| Crystal | Method | Remark | Forward barrier from the local minimum just before the transition state [eV] | Reverse barrier from the local minimum just after the transition state [eV] |
|---|---|---|---|---|
| loss of one H atom from adsorbed CH3CH2C(O)CHCHCHCH to the Mo(110) surface, leaving CH3CH2C(O)CHCHCCH* and H* | non-spin-polarized r2SCAN+rVV10//rev-vdW-DF2 in VASP | the same calculation in rev-vdW-DF2 missed its lab check; these minima needn't be the lowest | 0.079 | 1.109 |